Calculated properties

According to DFT (LDA), neutral Hfᵢ in trigonal HfVBr₆ (P3̄1m) (supercell size: 24 atoms) has a net spin moment of the cell of 8.933 μB and a largest spin moment on one atom of 2.233 μB. According to HLE16, Ni_Au in orthorhombic sodium aurate (Cmcm) (site fraction 1/8) has a net spin moment of the cell of 1.002 μB and a largest spin moment on one atom of 0.526 μB. At the HSE12s level, Ir_Pt in CuAu-I-type PtMn (site fraction 1/16) shows a net spin moment of the cell of 0.000 μB. At the r²SCAN+SOC level, Pt substituting for Ni in NiAlS2 (I-42d) (25% Pt) shows a net spin moment of the cell of 3.963 μB and a largest orbital moment on one atom, in size of 0.103 μB. At the r²SCAN+D3(BJ) level, neutral V_N (4-fold site) in tetragonal BaTiN₂ (P4/nmm) (supercell size: 32 atoms) (remark: doubtful) shows a net spin moment of the cell of 0.111 μB and a largest spin moment on one atom of 0.011 μB. According to SOGGA, S substituting for Se in NpOSe (P4/nmm) (1 in 8) has a net spin moment of the cell of 24 μB and a largest spin moment on one atom of 3.185 μB. According to optB86b-vdW+U, Ga_Si in thortveitite-type indium disilicate (site fraction 1/8) has a net spin moment of the cell of 0.999 μB and a largest spin moment on one atom of 0.348 μB. According to DFT-HSE06, a neutral Cu-on-Mn antisite in CuMnTe2 (P-4m2) (32-atom cell) has a net spin moment of the cell of 26 μB and a largest spin moment on one atom of 4.483 μB.